Formula, Space group, Case, observed, Theory, Remark, low-frequency dielectric constant
SrAgSCl, P4/nmm, +2.4% uniaxial strain along [001], -, r²SCAN, -, 37.4
ScLiSe2 (scandium lithium selenide), No. 160, -, -, PBEsol, -, 16.0
ZnBi2SnO6 (zinc bismuth tin oxide), No. 146, -, -, r2SCAN+D3(BJ)-ATM, -, 34.6
Hf2La2O7 pyrochlore, -, -, "Hf2La2O7 (pyrochlore, Fd-3m): static permittivity = 22 (298 K, approximate, 25 nm epitaxial film on Si(001), high frequency, C-V accumulation capacitance)", r2SCAN+D3(BJ), -, 25.7
MgGaAlSeS2Te, P1, +0.8% biaxial strain in the (001) plane, -, r²SCAN, -, 8.3
CaSnO3, R-3, -, CaSnO3 (Pnma): static permittivity = 14 (ceramic), PBEsol, -, 11.0
NaO2Cl, C2/c, +0.5% uniaxial strain along [001], -, r2SCAN+D3(BJ), -, 4.4
MgBe2Zn2Te5 (magnesium beryllium zinc telluride), No. 160, -, -, PBEsol, -, 9.7
Zn3Be2S4Se, No. 119, under +3.6% shear between [100] and [001], -, r²SCAN, -, 8.2
TiRhAs (titanium rhodium arsenide), No. 216, -, -, r²SCAN, -, 24.7
MgZnCd2Te4 (magnesium zinc cadmium telluride), No. 8, "(010) biaxial strain, ε = -1.5%", -, PBEsol, doubtful, 10.5
Cd4BeS2Se3, No. 44, -, -, PBEsol, doubtful, 10.9